Calculated properties

amorphous In-Ga-Zn oxide (In:Ga:Zn = 3:1:2), O atom (bonded to 1 In, 1 Ga and 1 Zn; to 1 In, 1 Ga and 2 Zn without the defect; 2.85 Å from the defect) at an O vacancy holding one H (charge -1; as H on metal; the missing O was bonded to 1 In and 2 Zn; nearest metals Zn at 1.8 Å, Zn at 2.0 Å, In at 2.1 Å, In at 3.3 Å and Ga at 3.4 Å)
functional: LAK on r2SCAN geometries
remark: such values missed their lab check; a learned potential made the glass; it may ionize in a larger cell; metals trap two of the electrons, and in HSE06 such forms are almost never as stable as charge +1
C_Q(¹⁷O): 3.90 MHz

amorphous oxide of In and Ga in the atomic ratio 2:1, O atom (bonded to 3 In and 1 Ga; 2.84 Å from the defect) at an O vacancy holding two H (charge 0; as two H on metals; the missing O was bonded to 1 In and 2 Ga; nearest metals Ga at 2.0 Å, Ga at 2.1 Å, In at 2.4 Å, In at 2.9 Å and Ga at 3.6 Å)
functional: HSE06 on r2SCAN geometries
remark: such values missed their lab check; a learned potential made the glass
C_Q(¹⁷O): 1.55 MHz

low-density amorphous InGaZnO₄ (5.53 g/cm³), O atom (bonded to 1 In and 2 Ga; 3.74 Å from the defect) at interstitial H (charge +1; as a hydroxyl; nearest metals Ga at 2.3 Å, Zn at 2.4 Å, Zn at 2.5 Å, Zn at 2.5 Å and Ga at 2.9 Å)
functional: r2SCAN meta-GGA
remark: such values missed their lab check; a learned potential made the glass
C_Q(¹⁷O): 5.23 MHz
EFG tensor asymmetry: 0.60

amorphous mixed oxide of indium, gallium and zinc in the atomic proportions 1:2:1, O atom (bonded to 1 In, 1 Ga and 1 Zn; 3.43 Å from the defect) at an O vacancy holding one H (charge -1; as H on metal; the missing O was bonded to 2 In and 1 Ga; nearest metals Zn at 1.6 Å, Ga at 1.7 Å, In at 2.3 Å, In at 2.5 Å and In at 3.7 Å)
functional: LAK on r2SCAN geometries
remark: such values missed their lab check; a learned potential made the glass; metals trap two of the electrons, and in HSE06 such forms are almost never as stable as charge +1
C_Q(¹⁷O): 4.51 MHz